At the HSE06 on r2SCAN geometries level, a Ga atom (bonded to 4 O at 1.82 to 1.89 Å) in a-InGaZnO4 model prepared by cooling at 270 K/ps (defect-free, melt-quenched sample 7) (remark: such values missed their lab check; a learned potential made the glass) shows a ⁷¹Ga C_Q of -17.5 MHz.